Simulation summary

the dissociation step *CHCCHCCHCO → *CHCCHCCH + *CO on the (0001) facet of Ru was studied in optB88-vdW//rev-vdW-DF2 (remark: not checked against measurements), where its energy of reaction with all species adsorbed separately equals -0.19 eV.
Within HSE06-D3(BJ)//r²SCAN+rVV10, the reaction SiMe3(NHSiMe3) → hmds* + H* (by N-H scission, opening one of the surface's Si-O bonds; SiMe3(NHSiMe3) = hexamethyldisilazane) on amorphous SiO<sub>2</sub> with 4.1 OH/nm² (1.45 nm² supercell) (remark: not checked against measurements; one patch of a glass that a learned potential made; the slab has a lower form) is found to have a final-state energy with products adsorbed, relative to reactants at infinite separation of -0.69 eV.